According to DFT-HSE06, Ba2CoZnO2Se2 (space group P3m1) (on the lattice of Sr2CoZnO2Se2) has a mean nearest-neighbor separation of 2.159 Å and an average of the 3 shortest interatomic distances from the Ba site of 2.468 Å.
At the DFT-HSE06 level, Cs5AgCl4 (space group I4/mmm) (+1.6% uniaxial strain along [001], other dimensions held) shows a mean nearest-neighbor separation of 3.541 Å, a d_min(Ag–first shell) of 3.586 Å and a distance from silver to the furthest atom in its first coordination sphere of 3.853 Å.
At the DFT-r2SCAN level, TlTeS (space group P1) ((001) biaxial strain, ε_∥ = +2.25%, ε_⊥ = 0) shows a mean nearest-neighbor separation of 2.677 Å, a d_min(Te–first shell) of 2.383 Å and a distance from tellurium to the furthest atom in its first coordination sphere of 3.320 Å.
According to DFT-HSE06, MgTl2SiSe4 (space group I-42m) (constrained to the MgTl2SiTe4 lattice) has a mean nearest-neighbor separation of 2.662 Å and an average of the 2 shortest interatomic distances from the Se site of 2.510 Å.
At the DFT-HSE06 level, MgAg2SnTe4 (space group I-4) (+2.4% uniaxial strain along [100], other dimensions held) shows a mean nearest-neighbor separation of 2.805 Å, a d_min(Mg–first shell) of 2.818 Å and a distance from magnesium to the furthest atom in its first coordination sphere of 2.820 Å.
At the DFT-HSE06 level, ScAl2N3 (space group P-6m2) (+1.5% uniaxial strain along [1-100], other dimensions held) shows a mean nearest-neighbor separation of 1.995 Å, a d_min(Al–first shell) of 1.963 Å and a distance from aluminum to the furthest atom in its first coordination sphere of 2.185 Å.
According to DFT-r2SCAN, Be2PbSiP4 (space group I-4) (constrained to the Be2GeSiP4 lattice) has a mean nearest-neighbor separation of 2.168 Å and an average of the 4 shortest interatomic distances from the Pb site of 2.510 Å.
At the DFT-PBEsol level, Ba2SiGeO6 (space group P2_1) (remark: doubtful) shows a mean nearest-neighbor separation of 1.861 Å.
According to DFT-r2SCAN, CuAl3 (space group Pm-3m) (constrained to the TiAl3 lattice) has a mean nearest-neighbor separation of 2.797 Å and an average of the 12 shortest interatomic distances from the Cu site of 2.797 Å.
At the r2SCAN+D3(BJ) level, TiZrS3Se (space group Cm) (constrained to the HfZrS3Se lattice) shows a mean nearest-neighbor separation of 2.502 Å and an average of the 6 shortest interatomic distances from the Ti site of 2.510 Å.
At the DFT-r2SCAN level, VCu3 (space group I4/mmm) (constrained to the VNi3 lattice) shows a mean nearest-neighbor separation of 2.467 Å and an average of the 12 shortest interatomic distances from the Cu site of 2.486 Å.
At the DFT-r2SCAN level, Ta2Co (space group I4/mcm) (-3% biaxial strain in the (001) plane, other dimensions held) shows a mean nearest-neighbor separation of 2.520 Å, a d_min(Co–first shell) of 2.483 Å and a distance from cobalt to the furthest atom in its first coordination sphere of 2.538 Å.
At the r2SCAN+D3(BJ) level, Hf2TiS4Se2 (space group P3m1) (constrained to the Hf2SnS4Se2 lattice) shows a mean nearest-neighbor separation of 2.550 Å and an average of the 6 shortest interatomic distances from the Ti site of 2.536 Å.
At the DFT-r2SCAN level, GaBP2 (space group P-4m2) (+1.6% strain along [100], no Poisson relaxation) shows a mean nearest-neighbor separation of 2.122 Å, a d_min(P–first shell) of 2.056 Å and a distance from phosphorus to the furthest atom in its first coordination sphere of 2.306 Å.
At the DFT-r2SCAN level, Cu5Al (space group Cmmm) (constrained to the Ni5Al lattice) shows a mean nearest-neighbor separation of 2.467 Å and an average of the 12 shortest interatomic distances from the Cu site of 2.481 Å.
According to DFT-r2SCAN, Y2ZrZn (space group P4mm) (constrained to the Sc2ZrZn lattice) has a mean nearest-neighbor separation of 2.927 Å and a mean first-shell distance at the Y site of 3.259 Å.
According to DFT-r2SCAN, YCo (space group Cmcm) (on the lattice of YGe) has a mean nearest-neighbor separation of 2.594 Å and an average of the 9 shortest interatomic distances from the Co site of 2.889 Å.
According to DFT-r2SCAN, KNaPb2Br6 (space group R3) (+2.4% strain along [1-100], no Poisson relaxation) has a mean nearest-neighbor separation of 3.057 Å, a d_min(Pb–first shell) of 3.024 Å and a distance from lead to the furthest atom in its first coordination sphere of 3.091 Å.
At the DFT-r2SCAN level, Mg2V3O8 (space group P6_3mc) (constrained to the Mg2Mo3O8 lattice) (remark: doubtful: the cells may differ in a second way, such as a distortion that only some of them made, so their differences needn't come from the stated change) shows a mean nearest-neighbor separation of 1.950 Å and an average of the 6 shortest interatomic distances from the V site of 1.956 Å.
At the DFT-r2SCAN level, La2OsPd (space group Amm2) (remark: doubtful: two programs disagree under PBEsol) shows a mean nearest-neighbor separation of 2.980 Å, a cell parameter a of 4.692 Å, a cell parameter along the b axis of 3.806 Å, a unit cell dimension c of 10.85 Å and a mean first-shell distance at the Os site of 2.940 Å.
At the DFT-HSE06 level, KRbIn2As2O (space group Cm) (sheared by +0.75% between the [010] and [100] axes) shows a mean nearest-neighbor separation of 2.525 Å, a d_min(K–first shell) of 2.945 Å and a distance from potassium to the furthest atom in its first coordination sphere of 2.946 Å.
According to DFT-r2SCAN, InGa3TiSb5 (space group R3m) (constrained to the InGa3AlSb5 lattice) has a mean nearest-neighbor separation of 2.670 Å and an average of the 4 shortest interatomic distances from the Ti site of 2.719 Å.
According to DFT-r2SCAN, PbSn2ZnTe4 (space group C2/m) (constrained to the CdSn2ZnTe4 lattice) has a mean nearest-neighbor separation of 2.979 Å and an average of the 6 shortest interatomic distances from the Pb site of 3.151 Å.
According to DFT-r2SCAN, RbLiTeBr6 (space group P312) (on the lattice of RbLiTeCl6) has a mean nearest-neighbor separation of 2.682 Å and an average of the 2 shortest interatomic distances from the Br site of 2.648 Å.